DFT results

compound	system	method	distance from the Ca atom to its nearest neighbour, P (charge 0) [Å]	displacement of the Ca atom from the lattice site (charge 0) [Å]	distance from the Ca atom to its nearest neighbour, P (charge -1) [Å]	displacement of the Ca atom from the lattice site (charge -1) [Å]
ZB indium monophosphide	Ca incorporated on the In sublattice ($\mathrm{Ca_{In}}$)	HSE	2.71	0.44	2.67	0.13